Calculated properties

WCo2Zn [P4/mmm]; HSE06 hybrid DFT (remark: doubtful: it includes the strain energy of another functional's geometry); formation energy: 0.39 eV per atom
Sr2PdAg [P4/mmm]; r2SCAN meta-GGA; formation energy: -0.40 eV per atom
Pb2SnSiP4 [I-4]; PET-MAD-S 1.6 (machine-learned potential); formation energy: 0.03 eV per atom
GeSn3S6Te2 [P3m1]; r2SCAN-L (remark: doubtful: it includes the strain energy of another functional's geometry); formation energy: -0.29 eV per atom
Cs2PbBr4 [C2/m]; HSE06 hybrid DFT; formation energy: -1.60 eV per atom
Hf4WS4Se6 [P3m1]; PET-OMAD-S (machine-learned potential) (remark: doubtful: it includes the strain energy of another functional's geometry); formation energy: -1.20 eV per atom
Ti3VSiC2 [Cmcm]; vdW-DF3-opt2; formation energy: -0.82 eV per atom
Sc3Sb2Te [C2/c]; MACE-MPA-0 (machine-learned potential); formation energy: -1.04 eV per atom